First-principles data

When SrY2O4 (Pnma) is measured, the density is 5.28 g/cm³ (ceramic, 298 K, bulk density of sintered sample, 98.8% dense). Calculations on strontium yttrium oxide (SrY2O4) (Fd-3m) with r2SCAN yield a density of 4.68 g cm⁻³, a formation energy ΔE_cp relative to the most competing phases of 26 meV atom⁻¹ and a cohesive energy of the solid of 6.66 eV atom⁻¹.
With r2SCAN+rVV10, we obtain for BaSr2Pt3 (Cmcm) a mean atomic volume of 27 Å³/atom.
Calculations on the Cl-Si-CH2-Si-NH2 dimer configuration subjected to a strain of −1% with PBE yield a sum of the strain and steric energies of 0.79 eV per dimer and an ionization energy E_I of 4.53 eV.
With r2SCAN, we obtain for SmPdAs (P6_3mc) (remark: 4f moments left out) a net spin moment of 0.0 μ_B/atom.
With HSE06, we obtain for chalcopyrite-type BeSiP2 a calculated E_g (direct) of 1.85 eV.
With r2SCAN, we obtain for Co4Zn3Ge3 (P-3m1) a maximum local magnetic moment of 0.96 μ_B, a volume magnetization μ_0M of 0.23 T, a modulus of the electron spin polarization P(E_F) of 35 % and an energy change from FM to the most stable non-FM ordering of 6 meV per magnetic atom.
Calculations on LiMg2Si (Fm-3m) with PBE yield a net spin moment of 0.0 μ_B/atom.
Calculations on Pt3Ga7 (Im-3m) with r2SCAN+rVV10 yield a net spin moment of 0.0 μ_B/atom.